Crystal; Symmetry; Case; Method; Remark; WF [eV]
VSe₅; Cmcm, no. 63; atomically thin sheet, layer count 1; DFT (LDA); -; 4.59
arsenopyrite-type RhP2; P21/c; (100) surface, 5.3 Å film; rSCAN; -; 5.17
V₈Al(110) surface; I4/mmm, no. 139; 12.6 Å slab; DFT-PBEsol; -; 4.86
Au₂SnBi(112̄0) surface; P6̄m2, no. 187; 8.9 Å slab; DFT (r2SCAN); -; 4.41
BaPt₄Si₄(100) surface; I4/m, no. 87; 16.9 Å slab; optPBE-vdW; -; 4.39
MgYPt₄Al₂(112̄0) surface; R3̄m, no. 166; 6.4 Å slab; r2SCAN+D3(BJ)-ATM; -; 4.23
V₂Ru₂Ga(001) surface; Cmcm, no. 63; 8.3 Å slab; optB86b-vdW; -; 4.93
Au₂Ag(001) surface; I4/mmm, no. 139; 18.4 Å slab; PBEsol+D3; -; 4.96
V₂ZnN(112̄0) surface; R3̄m, no. 166; 7.1 Å slab; DFT-PBEsol; -; 3.81
gamma′-TiCo₃(311) surface; -; 4.3 Å slab; DFT-PBEsol; doubtful; 4.42
LaAg₂Si₂(100) surface; I4/mmm, no. 139; 6.4 Å slab; DFT (LDA); -; 4.20
In₂Te; -; thin (110)-oriented layer, ~12 Å thick, outermost In replaced by Au; rMS-RPBEl; -; 4.14
Mg₂Ir₃Zn₆; -; thin (100)-oriented layer, film thickness ~9 Å, plane indexed on the ordered lattice, Cd replacing the outermost Mg atoms; BEEF-vdW; -; 4.38
PdZn₅(010) surface; Amm2, no. 38; 7.0 Å slab; hybrid DFT (HSE06); -; 4.23
SrInSn₄(010) surface; Immm, no. 71; 14.0 Å slab; rVV10; -; 4.16
ZrMoS₂Te₂; Cm, no. 8; atomically thin sheet, 2 layers thick; HISS; doubtful; 6.34